Formula & Symmetry & System & Functional & Remark & E$_{f}$ [eV atom⁻¹] & experimental value \\
\hline
BaSrNiAsO6 & P4/nmm & - & rSCAN & doubtful: it includes the strain energy of another functional's geometry & -2.00 & - \\
Ti$_{2}$NF$_{2}$Br & Pmmm & - & PBEsol & - & -2.26 & - \\
ZrSiC2 & P-4m2 & - & SevenNet-0 (machine-learned potential) & doubtful: it relaxed to a cell whose proportions differ from the given one's by over 8% & -0.14 & - \\
Ta$_{3}$W$_{2}$C$_{5}$ & C2/m & - & rev-vdW-DF2 & doubtful: it includes the strain energy of another functional's geometry & -0.33 & - \\
SbI3 & P-31m & - & PET-OMat-S+D3(BJ) (machine-learned potential) & - & -0.67 & SbI3 (BiI3 type, R-3): formation enthalpy = -100 kJ/mol \\
GaBP$_{2}$ & P-4m2 & - & PBEsol+D3(BJ) & - & -0.20 & - \\
3R-TaSe$_{2}$ & R3m & started as R3m (form 1) & r²SCAN+rVV10 & doubtful: it includes the strain energy of another functional's geometry & -0.91 & - \\
VMoGeSi$_{3}$ & Amm2 & - & PET-OMat-S (machine-learned potential) & - & -0.35 & - \\